Calculated properties

Pnma NiGe(101) on P4/nmm LaOF(101)
functional: r2SCAN+rVV10
shortest film–substrate distance: 1.94 Å
interface dipole: 1.34 eV

LaZn(110)/CaS(100) stack
functional: r2SCAN+rVV10
shortest film–substrate distance: 2.99 Å
interface dipole: 0.929 eV